DFT results

crystal & space group & case & theory & remark & result \\
\hline
Rh4Sn3Pb5 & P-43m & - & HSEsol+SOC & - & cell volume per atom 22 Å3/atom \\
TiP-type ZrAs & - & +3.6% shear strain between [11-20] and [0001] & rev-vdW-DF2 & - & density of electronic states g(E) within roughly 0.2 eV on either side of the Fermi level 0.323 states/eV per atom; strain energy per atom 9.500 meV/atom; τ 4.147 GPa \\
In2Ga6Se7S & P3m1 & +1% biaxial strain in the (0001) plane & PET-MAD-S 1.6+D3(BJ) (machine-learned potential) & - & strain energy per atom 1.724 meV/atom; mean in-plane stress σ$_{∥}$ (positive = tensile) 1.075 GPa \\
CaIr2SiSn & I4mm & - & hybrid DFT (HSE06) & - & heat of formation -0.8 eV/atom \\
Pb$_{5}$Ge$_{2}$Si$_{3}$ & No. 160 & - & MS1 & doubtful: it includes the strain energy of another functional's geometry & heat of formation 0.4 eV/atom \\
CsBaAs & No. 129 & - & hybrid DFT (HSE06) & - & theoretical band gap E$_{g}$ 1.4 eV \\
LuIn$_{2}$S$_{4}$ & No. 74 & - & DFT (r2SCAN) & - & heat of formation -1.2 eV/atom \\
HfNbMo$_{2}$C$_{4}$ & No. 65 & - & r²SCAN+SOC & - & cell volume per atom 11 Å3/atom \\
CaNiC & No. 131 & - & DFT (PBEsol) & - & c$_{33}$ 125.4 GPa; c$_{44}$ 32.99 GPa; polycrystalline Poisson's ratio ν (Hill average) 0.296; longitudinal wave velocity of the polycrystalline aggregate 6.479 km/s; transverse sound velocity v$_{t}$ of the polycrystalline aggregate 3.489 km/s; Debye temperature Θ$_{D}$ from the average sound velocity 466.2 K \\
Zn2TiSnO6 & R3 & - & hybrid DFT (HSE06) & without LO-TO splitting & ω$_{max}$(Γ) 753 cm-1 \\
SiGeS2Se2 & P1 & - & PET-OMat-S (machine-learned potential) & - & maximum phonon frequency at Γ (simulation cell) 506.3 cm-1; E$_{mix}$ (ref. GeSSe and SiSSe, both Cc) -4.688 meV/atom \\
TiZrMo4 & F-43m & - & MACE-MPA-0 (machine-learned potential) & - & heat of formation -0.1 eV/atom \\